PET-OMat-S (machine-learned potential) run on cubic Mn3Ga (space group Fm-3m), (110) surface, 4.0 Å film (remark: not the ground state) finished: specific surface energy = 1.67 J/m^2
AM05 run on Ba2N (space group R-3m), (11-20) facet, 9.8 Å film (remark: doubtful: it includes the strain energy of another functional's geometry) finished: specific surface energy = 0.52 J/m^2
PBE run on W2GeSi3 (space group Imma), (001) facet, 4.0 Å film finished: specific surface energy = 1.98 J/m^2
SevenNet-0 (machine-learned potential) run on CoNiGeSi (space group Pmm2), (110) facet, 8.9 Å film (remark: doubtful: the cells may differ in a second way, such as a distortion that only some of them made, so their differences needn't come from the stated change) finished: specific surface energy = 0.80 J/m^2
PBEsol run on HfTiSi2 (space group Pmn21), (100) facet, 5.5 Å film finished: specific surface energy = 2.13 J/m^2
PBE run on LuF3 (space group P-3c1), (0001) facet, 6.8 Å film finished: specific surface energy = 0.45 J/m^2
PBE run on MoSi2-type Hf2Cu (space group I4/mmm), (001) facet, 16.8 Å film finished: specific surface energy = 2.59 J/m^2
rev-vdW-DF2 run on Sc2InN3 (space group P-3m1), (10-10) facet, 14.0 Å film (remark: doubtful: it includes the strain energy of another functional's geometry) finished: specific surface energy = 3.05 J/m^2